Simulation summary

formula & case & method & remark & result \\
\hline
perovskite SrTiO3:Ba (4 Ba_Sr per 8 f.u.) & one quasi-random cell, (111) film at -2% biaxial strain, space group C2/c, pseudocubic axes a ≤ b ≤ c, single domain at 0 K and fixed strain & DFT-LDA & the same calculation in r2SCAN+rVV10 missed its lab check; functionals disagree on whether it's polar; for one orientation of the dopants; its symmetry isn't settled; omits the quantum motion that keeps real SrTiO3 non-polar & ΔD/(ε0 ΔE) normal to the film between E = ±1 MV/cm 285; out-of-plane induced polarization at 1 MV/cm 25.11 μC cm⁻²; electrostatic energy density stored at 1 MV/cm along the film normal 6.56 J/cm³ \\
rutile GeO2 & Si at the Ge position paired with Al at the Ge position, lowest-energy structure taken separately for each charge & DD-r²SCAN & the supercell may bias an open shell's anisotropy; not checked against measurements & slope of the defect formation energy versus biaxial strain in the (001) plane (tensile positive) for charge state 0 43 meV/%; slope of defect formation energy vs. axial tensile strain, uniaxial stress in the [100] direction, q = 0 11 meV/% \\
low-density a-InGaZnO4 (ρ = 5.24 g/cm³) & O atom (of a hydroxyl; neighbours Zn at 1.91 Å (which has 3 O), Zn at 1.95 Å (4 O); H at 0.968 Å; 0.97 Å from the defect) at interstitial H (charge +1; as a hydroxyl; nearest metals Zn at 2.5 Å, Zn at 2.6 Å, Ga at 3.3 Å, Zn at 3.4 Å and In at 3.4 Å), broadened by 1 eV, energy scale aligned to the experimental peak of ZnO & r²SCAN with half a core hole & not checked against measurements; a learned potential made the glass; includes a lasting rearrangement of the glass & oxygen K-edge photoabsorption cross section at peak 1 of 2 1.29 Mb; O K-edge XANES peak height (absolute cross section, 2nd of 2 peaks) 0.90 Mb \\
amorphous indium gallium zinc oxide with an atomic ratio of In:Ga:Zn = 2:1:2 & O atom (bonded to 2 In and 1 Zn; to 3 In and 1 Zn without the defect; 3.35 Å from the defect) at an O vacancy (charge 0; the missing O was bonded to 2 In, 1 Ga and 1 Zn; nearest metals Zn at 1.5 Å, Ga at 1.6 Å, In at 2.7 Å, In at 2.7 Å and Zn at 3.2 Å) & LAK on r²SCAN geometries & such values missed their lab check; a learned potential made the glass & C_Q(¹⁷O) 4.61 MHz \\